At the rev-vdW-DF2 level, iPr-dad adsorbed on Ni/Si-terminated NiSi(010) (axes b < a < c) (iPr-dad: 1,4-diisopropyl-1,4-diazabutadiene) shows a ΔE_ZPE upon adsorption of 0.06 eV, a net adsorbate charge (Bader partitioning of the electron density) of -1.47 e, a work-function difference between the surface with and without the adsorbate, one adsorbate per 1.73 nm² of -1.07 eV and a highest harmonic wavenumber of the adsorbate of 3021 cm⁻¹.
According to HSE06 on r2SCAN geometries, an O atom (bonded to 1 In and 2 Ga at 1.84 to 2.13 Å) in amorphous indium gallium oxide with an atomic In:Ga ratio of 1:2 (quenched sample no. 5, free of defects) (remark: such values missed their lab check; a learned potential made the glass) has a C_Q (e²qQ/h) of ¹⁷O of 5.69 MHz.
According to PBEsol on r2SCAN geometries, Os diffusion via vacancies in molybdenum monocarbide (MoC) (space group P-6m2, #187) (replacing carbon, with a carbon-site vacancy as its partner) (remark: not checked against measurements; activation energies built on it missed their lab check) has a migration energy in the (001) plane of 3.11 eV, an upper bound on the migration barrier for three-dimensional diffusion of 4.59 eV and a highest saddle-point energy for solute jumps, relative to the most stable solute–vacancy pair of 3.11 eV.
According to rev-vdW-DF2//r2SCAN+rVV10, InCl3 adsorbate on a bare m-HfO2(-111) slab (molecular adsorption, coverage 0.76 nm⁻²) (remark: not checked against measurements; counts from the monomer, though the vapour can be largely dimers) has an adsorption energy (negative if bound) of -2.54 eV.
According to r2SCAN+rVV10, the etch step (*Ge)(*Si)(*SiH)GeH + H2O(g) → (*Ge)(*SiH)GeH(OH) + *SiH (H2O breaking the Ge-Si back bond) on H/Si0.5Ge0.5(100)-(2×1) at a coverage of one H on each dimer atom (Ge centre, starting bond lengths Ge–H 1.54 Å, Ge–Si 2.40 Å, Ge–Si 2.46 Å, Ge–Ge 2.44 Å, 2.40 Å bond cleaved, surface area per cell 1.22 nm²) (remark: one random arrangement of the alloy) has a ZPE correction to the activation energy from the adsorbed state of -0.07 eV, a zero-point energy correction to the TS energy with respect to the isolated reactants of -0.02 eV, a ZPE correction to E_ads (before reaction) of 0.05 eV and a ZPE correction to the reaction energy (separated reactants → product) of -0.01 eV.
At the r2SCAN+rVV10 level, a short-circuited ZrN(001)/Hf0.5Zr0.5O2(001)/ZrN(001) heterostructure with Hf0.5Zr0.5O2 in the polar orthorhombic phase (Pca2_1) (8 cation planes thick, ordered alloy, rock-salt ZrN strained to fit the film, abrupt single-domain model, polarization counted from cubic fluorite, polarized from bottom to top, with one O moved from the film's outermost layer into the electrode at the bottom interface, one per 53 Å², neutral cell, planes counted from the interface that the polarization points away from) (remark: not checked against measurements; the defect may be spread over several sites) shows a defect-induced band-edge shift in cation plane 1 (referenced to E_F) of 0.12 eV, a defect-induced band-edge shift in cation plane 2 (referenced to E_F) of -0.34 eV, a defect-induced band-edge shift in cation plane 3 (referenced to E_F) of -0.41 eV, a defect-induced band-edge shift in cation plane 4 (referenced to E_F) of -0.28 eV, a defect-induced band-edge shift in cation plane 5 (referenced to E_F) of -0.22 eV and a defect-induced band-edge shift in cation plane 6 (referenced to E_F) of -0.16 eV.
At the hybrid DFT (HSE06) level, Rh replacing Hf in HZO (HfZrO4) (space group Pc, #7) (polar orthorhombic phase, Hf and Zr in alternate (001) planes, charge +1, spin 1, about C1 symmetry, nucleus: O with 1 Rh at 1.80 Å, 1 Hf at 2.48 Å and 1 Zr at 2.51 Å, 1.8 Å from the atom with the most spin) shows a ¹⁷O principal hyperfine coupling constant (smallest in magnitude) of 25.4 MHz, a ¹⁷O HFC principal value A_ii (second largest in magnitude) of -26.4 MHz, a principal component of A(¹⁷O) with the largest absolute value of -73.2 MHz and a core correction A_1c to the ¹⁷O Fermi-contact hyperfine coupling of 43.4 MHz.
At the PBEsol on r2SCAN+rVV10 geometries level, the Sr-for-Hf substitution at a (011)-plane 90° domain wall with head-to-tail polarization in the Pca2_1 phase of HfO2 (twin variants related by b↔c under (a,c,b), charge q = -2, defect site (0, 0, 0) referred to the nonpolar parent cell, one defect for every 74 Å² of wall) (remark: not checked against measurements; the periodic cell distorts the wall's potential step; uncorrected for its images' field, which can attract the wall) shows an energy difference between the two domains (absolute value) of 0.000 eV.